First-principles data

Q: What does DFT-HSE06 give for a Si vacancy near the interface of nitrided SiO2 on Si(110) (8.4 Å into Si from interface 1, 4-fold Si-coordinated site) (remark: one site in one model; this method missed its lab check)?
A: The isotropic Si-29 hyperfine coupling of the atom with the most spin (charge state +1) is -268.9 MHz.

Q: What does r2SCAN+rVV10 give for 6-atom Pd cluster on the Ag(111) surface (remark: this method missed its lab check; reactions weren't searched for, so a lower one may exist)?
A: The energy of a form that breaks surface bonds, relative to the lowest intact form is -0.55 eV.

Task: estimate the DFT-r2SCAN result for sodium diffusion via vacancies in Ti2AlN [P63/mmc, No. 194] (on the Al sublattice, in a pair with one Al vacancy) (remark: not checked against measurements; activation energies built on it missed their lab check).
Answer: migration barrier (within the (001) plane) 0.75 eV and top of the highest hop in which the guest moves (above the lowest guest-vacancy pair) 0.38 eV

Q: What does rev-vdW-DF2 give for the band of the rock of GeH3 bonded to Si (mixed with the motion of the slab's own bonds; 4 modes per cell) at the reacting site after the step Ge2H6(g) → GeH3* + GeH3* (at an adatom and the nearest rest atom (bare Si and bare Si)) on clean silicon (111)-2×2 with adatoms (computational cell 1.5 nm² in area) (remark: not checked against measurements; the product may have lower forms)?
A: The infrared intensity (per cell, field normal to the surface) is 0.0 km/mol.

Q: What does DFT-HSE06 give for interstitial H near the interface of amorphous SiO2 on β-Ga2O3(-201) (1.6 Å into the amorphous SiO2 from interface 2, bonded to 1 O at charge +1, bonded to 1 Ga at charge -1) (remark: one site in one model; not converged with the cell's size; its depth differs with its charge; this method missed its lab check)?
A: The transition level above valence band of β-Ga2O3 (+1/-1) is 3.86 eV, the transition level below conduction band of β-Ga2O3 (+1/-1) is 0.33 eV, the transition level above valence band of amorphous SiO2 (+1/-1) is 4.27 eV and the transition level below conduction band of amorphous SiO2 (+1/-1) is 3.20 eV.

Q: What does r2SCAN ΔSCF on r2SCAN+rVV10 geometries give for a Si atom (bonded to 3 H and Si) of intact adsorbed Si2H6 on bare cubic TaN(100), distorted (coverage 0.65 per nm²) (remark: its lab check passed, but had no case like this; the thin slab distorts; the surface is metastable, as it has a lower form; the slab is probably too thin, so it may be 0.4 eV off; at best metastable, as a reacted form is lower)?
A: The core-level Si 2p3/2 binding energy (from the Fermi level, calibrated to one measured line) is 100.70 eV.

Q: What does r2SCAN+rVV10//rev-vdW-DF2 give for Al(CH3CH(CH2)CH3)Cl2 adsorbed on Al/Ru-terminated RuAl(110) (remark: the same calculation in rev-vdW-DF2 missed its lab check; the slab's lower magnetic state isn't used)?
A: The adsorption energy (negative if bound) is -2.90 eV and the formation energy (against Al(s), CH4(g), HCl(g) and H2(g)) is -2.26 eV.

Q: What does ωB97M-V/SMD//B3LYP-D4 give for the intermediate in the aqueous cleavage of the Mo-O bond of MoO2(OH)-OMoO2OH (a cluster model of MoO3) by Cl⁻ (3 further explicit waters, etchant at 1 mol/L, a path on which the metal first binds the new group; at this point: with the bond whole and a new group other than water on the metal)?
A: The Mo-Cl Wiberg bond order (new bond) is 0.56.

Q: What does DFT-PBEsol give for diffusion of the pair of substitutional Cl and a vacancy on Ni sites in bulk MnP-type NiSi (remark: not checked against measurements; the defect's lowest form includes an antisite, and might come apart)?
A: The migration barrier is 2.17 eV.

Task: estimate the DD-PBE0 on HSE06 geometries result for Sn on P's site in zinc-blende GaP [F-43m] (charge +1, spin 1, about C3v symmetry, nucleus: Ga with 4 P at 2.35 to 2.38 Å, 5.98 Å from the atom with the most spin, mean of 6 alike) (remark: the ground state is unsure).
Answer: net spin on the atom (in its Voronoi cell) 0.016 electrons

Task: estimate the transition-state theory on rev-vdW-DF2//r2SCAN+rVV10 result for the reaction F* + H* → HF(g) (recombinative desorption) at an adatom and the nearest rest atom (Ge-F and Ge-H) on otherwise clean Ge(111)-(2×2) with adatoms (slab model with a 1.66 nm² lateral cell) (remark: r2SCAN+rVV10 missed its lab check on barriers).
Answer: log10 of the rate constant of crossing the barrier in s⁻¹ (300 °C) 4.0, log10 of the rate constant of crossing the barrier in s⁻¹ (400 °C) 5.4 and log10 of the rate constant of crossing the barrier in s⁻¹ (500 °C) 6.4

Q: What does DFT-r2SCAN give for Mg-doped GaAlAs2 (P-4m2, 3.12% of Ga sites substituted, 3.4×10²⁰ cm⁻³) (long-range-ordered alloy, regularly spaced neutral dopants, constrained to the pristine r2SCAN cell, no SO coupling) (remark: not checked against measurements)?
A: The number of free holes per dopant is 1.

Q: What does r2SCAN with half a core hole give for an O atom (of a hydroxyl; neighbours Ga at 1.86 Å (which has 4 O), Zn at 2.00 Å (4 O); H at 0.975 Å; 0.97 Å from the defect) at interstitial H (charge +1; as a hydroxyl; nearest metals Ga at 2.4 Å, Zn at 2.4 Å, Ga at 2.9 Å, Zn at 3.0 Å and In at 3.3 Å) in amorphous multicomponent oxide with In, Ga and Zn cations in a mole ratio of 2:1:2 (remark: such values missed their lab check; a learned potential made the glass)?
A: The shift of the onset of the O K-edge absorption (relative to the same atom without the defect) is 2.62 eV and the shift of the centroid of the O K-edge absorption (relative to the same atom without the defect) is 2.06 eV.

Q: What does optB88-vdW on rev-vdW-DF2 geometries give for an ordered monolayer of the phosphonic acid C10H6F17O3P (R-PO(OH)2 → RPO3H* + H*, R = 1H,1H,2H,2H-perfluorodecyl, H* on a surface anion) on clean wurtzite ZnO(10-10) (2.39 molecules/nm², 2 per cell) (remark: this kind of calculation missed its lab check; such changes were mostly too negative)?
A: The change in work function on coating (the step in the vacuum level, with no band bending) is 0.20 eV.

Task: estimate the DFT-PBEsol result for a perovskite-type SrTiO3/SrSnO3 superlattice with (110) interfaces (1/1 stacking of cation planes, fully relaxed cell, P21 symmetry, pseudocubic setting a ≤ b) (remark: the same calculation in PBEsol on the r2SCAN+rVV10 structure missed its lab check).
Answer: optical permittivity along a 4.90, optical permittivity along b 4.93 and optical permittivity along c 4.77

Q: What does r2SCAN ΔSCF on r2SCAN+rVV10 geometries give for an O atom (bonded to Si and Ti of the surface) of reacted SOCl2 (split into S (on Si and Ti), O (on Si and Ti) and 2 × Cl (on Ti)) on bare, unpassivated (001) surface of the C54 polymorph of TiSi2 (adsorbate coverage of 0.64 per nm²) (remark: its lab check passed, but had no case like this; the thin slab distorts; the surface is metastable, as it has a lower form; other products may be lower)?
A: The core-level O 1s binding energy (from the Fermi level, calibrated to one measured line) is 529.77 eV.

Q: What does DFT-r2SCAN give for an O atom (bonded to 3 Ga; 3.80 Å from the defect) at interstitial H (charge -1; as H on metal; nearest metals Ga at 1.5 Å, Ga at 2.6 Å, Ga at 2.6 Å, Ga at 2.7 Å and Ga at 3.4 Å) in amorphous Ga2O3 (remark: such values missed their lab check; a learned potential made the glass; usually not the lowest form at this charge)?
A: The quadrupole coupling C_Q of ¹⁷O is 2.82 MHz and the field-gradient asymmetry η is 0.43.

Q: What does r2SCAN on HSE06 geometries give for the hydrogen interstitial paired with a titanium-for-magnesium substitution in magnesium oxide (charge 0, spin 1/2, about Cs symmetry, nucleus: Ti with 1 H at 1.62 Å and 6 O at 2.15 to 2.18 Å, part of the defect and with the most spin) (remark: transition-metal guests' couplings missed their lab check; the orbital term is left out, and may be large; in a test radical the isotropic part was over 25% off the all-electron value)?
A: The axial ⁴⁷Ti hyperfine coupling b (A∥ = a + 2b) is 15.1 MHz.

Task: estimate the DD-PBE0 on HSE06 geometries result for a missing aluminum atom paired with a gallium-for-aluminum substitution in aluminum nitride (charge 0, spin 3/2, about Cs symmetry, nucleus: Ga with 4 N at 1.92 to 1.95 Å, part of the defect, 3.75 Å from the atom with the most spin).
Answer: quadrupole coupling eQVzz/h of ⁶⁹Ga -7.87 MHz and net spin on the atom (in its Voronoi cell) -0.002 electrons

Task: estimate the r2SCAN+rVV10 result for bilayer α-In2Se3-type Al2Te3 with both fourfold sides at the interface, sliding from AcBbA BcCaB to AcBbA CaAbC stacking (stacking listed bottom to top, anions in uppercase) (remark: not checked against measurements).
Answer: 2D elastic constant C11 of one layer 85.0 N/m and 2D elastic constant C12 of one layer 28.7 N/m

Q: What does rev-vdW-DF2 give for the band of the antisymmetric N-C stretch of CH3 bonded to N (the lower in wavenumber of 2 such; one mode per cell) at the reacting site after the step SiMe2(NMe2)2 → SiMe2(NMe2)* + NMe2* on bare α-Al2O3(0001) slab (computational cell 1.4 nm² in area) (remark: such values missed their lab check in r2SCAN+rVV10; other bonds also changed, which the equation doesn't show; the product may have lower forms)?
A: The harmonic wavenumber is 1008 cm-1.

Task: estimate the rev-vdW-DF2 result for the elementary step Si3H8* → SiH3SiHSiH3* + H* on the Si-terminated (10-12) surface of NbSi2 at a preadsorbed Si coverage of 13.7 nm⁻² (slab area 1.53 × 10⁻¹⁴ cm² per cell) (remark: this method missed its lab check on clean surfaces' barriers; the layer has a lower arrangement that the search missed; it binds differently on the clean surface).
Answer: energy of the transition state less that on the clean surface, both relative to the gas 1.31 eV

Q: What does PBE0-D3(BJ)/SMD//B3LYP-D4 give for the reaction of HF and H3O⁺ with Ge(OH)3-GeH3 in water breaking the Ge-Ge bond (cluster model of Ge) (associative mechanism, 3 additional explicit waters, preformed etchant complex at 1 mol/L) (remark: this method missed its lab check; in ωB97M-V/SMD it lies below a neighboring minimum, so is no barrier from that side)?
A: The Gibbs energy of the third transition state relative to the separated reactants (H transfer, 25 °C) is 164.1 kJ/mol.

Task: estimate the TASK result for an N vacancy near the interface of SiO2 on Si3N4 (model 2) (site in the amorphous Si3N4 film, 2.2 Å off interface 2, CN = 3 (Si)) (remark: one site in one model; the defect moves or rebonds away from this site; the same calculation in HSE06 missed its lab check).
Answer: effective correlation energy U (charge -2) -1.13 eV

Q: What does DFT-HSE06 give for a missing oxygen atom paired with a chlorine-for-oxygen substitution in baddeleyite (zirconia) (charge +2, spin 1/2, on the O site with 3 Zr at a mean 2.09 Å and the O site with 3 Zr at a mean 2.09 Å, about C1 symmetry, nucleus: O with 4 Zr at 2.08 to 2.33 Å, 5.63 Å from the atom with the most spin)?
A: The principal ¹⁷O hyperfine value (smallest in size) is -6.59 MHz, the principal ¹⁷O hyperfine value (middle in size) is -6.62 MHz, the principal ¹⁷O hyperfine value (largest in size) is -9.80 MHz and the core-polarization part of the isotropic ¹⁷O hyperfine coupling is 0.62 MHz.

Q: What does HSE06 on r2SCAN geometries give for an O atom (bonded to 1 In and 2 Zn; to 1 In and 3 Zn without the defect; 3.09 Å from the defect) at an O vacancy (charge +2; the missing O was bonded to 2 In and 2 Zn; nearest metals In at 2.3 Å, In at 2.6 Å, Zn at 2.7 Å, Zn at 3.0 Å and Zn at 3.1 Å) in amorphous multicomponent oxide with In, Ga and Zn cations in a mole ratio of 2:1:3 (remark: such values missed their lab check; a learned potential made the glass)?
A: The quadrupole coupling C_Q of ¹⁷O is 5.31 MHz.

Task: estimate the DFT-r2SCAN result for interstitial Cu at the perfect screw dislocation in ZnSe [F-43m] (Burgers vector 1/2⟨110⟩, line along ⟨110⟩, lowest core structure found, one defect per 16.0 Å of line) (remark: not checked against measurements).
Answer: transition level above the bulk valence band (+1/0, at the core) 1.54 eV and transition level above the bulk valence band (0/-1, at the core) 1.63 eV

Task: estimate the rev-vdW-DF2 result for the band of the Si-O stretch of OH bonded to Si (mixed with the bend of OH bonded to Si; motion of the slab's own bonds; the higher in wavenumber of 2 such; one mode per cell) at the reacting site after the step O-H* + SiMe3(OEt) → O-SiMe2(OEt)* + CH4 on amorphous SiO2 with 4.1 OH/nm² (computational cell 1.5 nm² in area) (remark: not checked against measurements; one small patch, and a learned potential made the glass; the product may have lower forms).
Answer: infrared intensity (per cell, field normal to the surface) 92 km/mol

Task: estimate the ωB97X-D3(BJ) result for the entrance-channel complex of the gas-phase Ru(NH2)2Cl2 + NH3 → Ru(NH2)3Cl + HCl protolysis (multiplicity: singlet).
Answer: H-Cl distance (bond that the reaction forms) 2.74 Å and H-Cl Mayer bond order (bond that the reaction forms) 0.04

Q: What does HSE06 on r2SCAN geometries give for an O atom (bonded to 1 In, 1 Ga and 2 Zn; 2.99 Å from the defect) at an O vacancy holding one H (charge +1; as H on metal; the missing O was bonded to 1 In and 2 Ga; nearest metals Ga at 1.6 Å, Ga at 2.8 Å, In at 2.8 Å, In at 2.9 Å and Zn at 3.2 Å) in amorphous In-Ga-Zn oxide (In:Ga:Zn = 1:2:1) (remark: such values missed their lab check; a learned potential made the glass)?
A: The quadrupole coupling C_Q of ¹⁷O is -2.03 MHz.

Task: estimate the HISS result for (V_O + H) near the interface of polar-oriented GaN with overlying SiO2 (2.5 Å from the Ga-face GaN (0001) interface (interface 1) into the amorphous SiO2) (remark: one site in one model; the defect moves or rebonds away from this site; the passivant doesn't stay bonded at the defect; not checked against measurements).
Answer: passivation reaction energy (negative if exothermic) exchanging atoms with H2 molecules (Fermi level at mid-gap of GaN) -0.90 eV

Task: estimate the optB88-vdW//rev-vdW-DF2 result for atomic H adsorbed on Si-terminated CoSi2(111) precovered with 3.4 (EtCp) per nm² (slab area 1.49 × 10⁻¹⁴ cm² per cell) (remark: the same calculation in rev-vdW-DF2 missed its lab check on clean surfaces; the layer has a lower arrangement that the search missed; the clean surface's cell may differ in width).
Answer: change in adsorption energy from the clean surface (positive if weaker) -0.15 eV